compound & case & functional & remark & NQCC C_Q for ¹⁷O [MHz] \\
\hline
amorphous multicomponent oxide with In, Ga and Zn cations in a mole ratio of 3:1:1 & O atom (bonded to 3 In; to 4 In without the defect; 3.42 Å from the defect) at an O vacancy (charge +2; the missing O was bonded to 4 In; nearest metals In at 2.2 Å, In at 2.6 Å, In at 2.7 Å, In at 3.1 Å and In at 3.6 Å) & HSE06 on r²SCAN geometries & such values missed their lab check; a learned potential made the glass & -4.01 \\